Simulation summary

We ran DFT-PBE on FeZn2 (P4/mmm) and found that its energy of formation is 0.11 eV/atom.
We ran r2SCAN+D4 on CH3PCl3 (P1) and found that its energy of formation is -0.54 eV/atom.
We ran DFT-PBE on TlSb4F13 (I-4) and found that its energy of formation is -2.28 eV/atom.
When pyrochlore Tl2Mn2O7 is calculated with r2SCAN+U, the energy of formation is -1.43 eV/atom.
When Sr4N2IBr (R-3m) is calculated with r2SCAN+rVV10, the energy of formation is -1.46 eV/atom.
We ran HSE06+D3 on NOBr (Cm) and found that its energy of formation is 0.16 eV/atom.
We ran hybrid DFT (HSE06) on RbKLaNbO5 (P4/nmm) and found that its energy of formation is -2.73 eV/atom.
When SiC3H9Cl (P21/m) is calculated with r2SCAN+D4, the energy of formation is -0.37 eV/atom.
When Sr2ErRh2 (Immm) is calculated with DFT (r2SCAN), the energy of formation is -0.43 eV/atom.
When PF5 (P63/mmc) is calculated with r2SCAN+D3, the energy of formation is -2.80 eV/atom.
We ran r2SCAN+rVV10 on Ta2CN2 (P-3m1) and found that its energy of formation is -0.81 eV/atom.
When (SO2)(SOF2) (P1) is calculated with r2SCAN+D4, the energy of formation is -1.37 eV/atom.